First-principles data

[r2SCAN meta-GGA] Mo2WTiSi8 (Pmmm): calculated band gap = 0.00 eV
[HSE06 hybrid DFT] NiTaSi (F-43m), +1% biaxial strain parallel to (001): calculated band gap = 0.00 eV
[DFT (PBEsol)] Al3Ni2Co (P-3m1): calculated band gap = 0.00 eV
[PBEsol+U] MoAgLiO4 (I-4): calculated band gap = 2.70 eV
[HSE06 hybrid DFT] ZnLiZrHf (P4mm): calculated band gap = 0.00 eV
[HISS] Cu3HfS4 (P-43m), constrained to the HfAg3S4 lattice: calculated band gap = 0.00 eV
[Hartree-Fock] scheelite-type LuAsO4: calculated band gap = 15.76 eV
[MS0] NaSbSe2 (R-3m), +1.5% biaxial strain in the (11-20) plane, other dimensions held: calculated band gap = 0.83 eV [measured: unstrained NaSbSe2 (Fm-3m): band gap = 1.3 eV (298 K, approximate)]
[rMS-RPBEl] Ga4Ti2Lu (I4/mmm): calculated band gap = 0.00 eV
[DFT-LDA] Sn2SSeTe2 (P3m1): calculated band gap = 0.00 eV
[PBE0] Al3GaP3Sb (P3m1): calculated band gap = 1.23 eV
[DD-r²SCANH] NaLiS (P4/nmm): calculated band gap = 5.33 eV
[PBEsol+SOC] cubic BAs, under +3.38% shear between [110] and [001]: calculated band gap = 0.88 eV [measured: unstrained BAs (cubic, F-43m): band gap = 1.81 eV]
[DFT (PBEsol)] Pb2Ti3ZrO4 (Amm2): calculated band gap = 0.00 eV
[DFT (PBEsol)] SnPb3S4 (R-3m), +2.4% biaxial strain parallel to (0001): calculated band gap = 0.00 eV
[r2SCAN meta-GGA] Mg2ZnO3 (Immm), at 2 GPa: calculated band gap = 3.69 eV
[r²SCAN0] AgHgAlTe3 (Cm): calculated band gap = 1.77 eV
[HSE03] LiICl2 (R-3m): calculated band gap = 2.97 eV
[WC] Li (Fm-3m): calculated band gap = 0.00 eV [measured: Li (bcc, Im-3m): band gap = 0 eV (a metal, no gap)]
[r2SCAN meta-GGA] L12 Rh3Zr, +1.2% biaxial strain parallel to (111): calculated band gap = 0.00 eV
[HSE06 hybrid DFT] Sn3Mn4Ca4Ge (I4mm), constrained to the Sr4Mn4Sn3Ge lattice: calculated band gap = 0.00 eV
[HSE06 hybrid DFT] TlZnCsF4 (I4mm), uniaxial strain ∥ [001]: +3%, transverse dimensions constant: calculated band gap = 5.36 eV
[HSE06 hybrid DFT] ZnTe: calculated band gap = 2.24 eV [measured: band gap = 2.25 eV (cubic, 300 K)]
[MS2] BiYO2I2 (P4mm), +2% biaxial strain parallel to (001): calculated band gap = 1.93 eV
[MS0] Zn2PtBaSi (I4mm), constrained to the BaPtZn2Ge lattice: calculated band gap = 0.00 eV
[r2SCAN meta-GGA] HgLiCl3 (C2/m): calculated band gap = 2.83 eV
[HISS] InSnRbBr2Cl4 (C2): calculated band gap = 3.95 eV
[DFT (PBEsol)] Mg5SSe3Te (R3m): calculated band gap = 1.38 eV
[vdW-DF-cx] NiLa2 (I4/mcm): calculated band gap = 0.00 eV
[r²SCAN50] SiGe3 (R3m): calculated band gap = 2.88 eV
[PBEsol+DMFT] ZrTi4N4 (I4/m), -4.5% biaxial strain parallel to (001): calculated band gap = 0.00 eV
[HSE06 hybrid DFT] YLaSbO2 (I4mm): calculated band gap = 0.00 eV